First-principles data

Task: estimate the PBEsol+SOC result for cubic BaTiO3 (#221).
Answer: theoretical band gap 1.72 eV
Experiment gives it a band gap of 3.41 eV (thermal gap from high-temperature equilibrium conductivity (above 600 C), conductivity minimum vs PO2).

Q: What does PBE give for cubic MgInH3 (#221)?
A: The volume per atom is 12.6 Å³/atom.

Q: What does PET-OMat-S+D3(BJ) (machine-learned potential) give for CdZn3Se2Te2 (P3m1)?
A: The volume per atom is 26.9 Å³/atom.

Q: What does r²SCAN give for low-cristobalite GaPO4?
A: The conduction-band effective mass is 0.51 m_e.

Q: What does PBEsol give for orthorhombic Mo4NiPtAg2 (#25) (superlattice, 1/1 stacking) (remark: doubtful: it includes the strain energy of another functional's geometry)?
A: The formation enthalpy is 0.22 eV atom⁻¹.

Q: What does PBEsol+D3(BJ) give for tetragonal Rb4KNaAu2O2 (#123) (superlattice, 1/1 stacking)?
A: The theoretical band gap is 0.25 eV.

Q: What does HSE06 give for a sheet of Ge2SbBiSe5 (two layers, parallel, Se over Sb) (remark: doubtful)?
A: The IP is 5.39 eV.

Task: estimate the PBEsol result for tetragonal V2TaNbO8 (#115) (superlattice, 2/2 stacking).
Answer: near-Fermi-level density of states (DOS, window half-width ≈ 0.4 eV) 0.499 states/eV per atom, spin polarization near the Fermi level 88.23 % and highest spin magnetic moment among all atomic sites 1.763 μ_B